DFT results

We ran revTPSS on AgY2 in P4/mmm (on the lattice of MgY2) and found that its computed bandgap is 0.0 eV.
When GaTiB in #187 (ε_biax = +1% in the (0001) plane, all other strains zero) is calculated with OFR2, the computed bandgap is 0.0 eV.
We ran GGA-PBEsol on GaRu₃Sc₂ in #65 (lattice parameters set to Sc₂Ru₃Sn values) and found that its density of states within about 0.2 eV of the Fermi energy is 0.991 states/eV per atom, its isotropically averaged Drude plasma energy is 4.902 eV and its bulk resistivity × MFP, directional mean is 9.076 10⁻¹⁶ Ω m².
We ran GGA-PBEsol on SnCa₆S₈ in #225 and found that its hole effective mass (harmonic mean over directions) is 0.516 m_e, its modulus of rigidity (Hill average) is 34.28 GPa, its Hill-averaged Young's modulus is 84.61 GPa, its C11 is 114.2 GPa and its C12 is 22.43 GPa.
When CuRhRuNb in #47 is calculated with GGA-PBEsol, the bulk modulus B0 is 252 GPa.
We ran HSE on Sc₃SeTe₂ in #71 (remark: without LO-TO splitting) and found that its highest phonon wavenumber at q = 0 (without LO–TO splitting) is 280 1/cm.
When PbSrO₂ in #59 is calculated with PBEsol+D3, the computed minimum direct band gap is 1.325 eV.
We ran PET-OMat-S (machine-learned potential) on RhCu4Al5 in P4/mmm and found that its lowest zone-centre optic mode frequency (negative when imaginary) is 73.15 1/cm.
When Ti₃HfSi₂C₆ in #156 is calculated with PET-MAD-S 1.6+D3(BJ) (machine-learned potential), the lowest zone-centre optic mode frequency (negative when imaginary) is 49.88 1/cm, the orientation-averaged phonon thermal conductivity at 300 K is 45.33 W/(m K), the κL (⊥ c, 300 K) is 63.71 W/(m K), the lattice thermal conductivity parallel to c (300 K) is 8.563 W/(m K) and the Tr(κL)/3 at 300 K with zero isotopic mass variance is 49.13 W/(m K).
When LiTi₂ in #139 is calculated with OFR2, the average volume per atom is 18 Å^3/atom.
When SnPd₂Mg₄Ge in #187 is calculated with r²SCAN, the heat of formation is -0.4 eV per atom.
We ran LAK on cubic titanium trialuminide (biaxial ε∥ = +1%, (001) plane) and found that its density of states within about 0.2 eV of the Fermi energy is 0.552 states/eV per atom, its mean Fermi velocity ⟨vF⟩ is 5.435 10⁵ m/s, its E(ε) − E(0) is 3.489 meV per atom and its half-trace of the in-plane stress tensor (compression negative) is 2.567 GPa.